{"compound": "gas-phase dissociation LaH(NHMe)2 → La(NHMe)2 + H", "method": "PBE0-D3(BJ)//ωB97X-D3(BJ)", "remark": "not checked against measurements", "bond dissociation energy at 0 K [eV]": 2.76}